Computed values

GaAlBi2 in P3m1, -4.5% uniaxial strain along [0001] | PBE | density of states N(E) averaged over approximately E_F ± 0.2 eV: 0.067 states/eV per atom | strain-induced change in total energy: 16.05 meV per atom | σ (uniaxial, tension positive): -3.440 GPa
hexagonal Mn3Pd3AsP2 in P-62m | PET-OMat-S (machine-learned potential) | V/N: 14.9 Å³/atom
titanium dioxide-II, biaxially strained by +1.5% in the (100) plane | GFN1-xTB (tight binding) | harmonic mean of the directional hole effective masses: 1.287 m₀ | strain-induced change in total energy: 3.942 meV per atom | avg. in-plane stress (+ = tension): 4.477 GPa; vs lab value: unstrained TiO2 (anatase, I41/amd): hole mass = 0.8 m_e (298 K)
rhombohedral In2GaAlO6 in R3, under biaxial strain of -4.5% in the (0001) plane, other dimensions fixed | PBEsol | electron effective mass: 0.28 m₀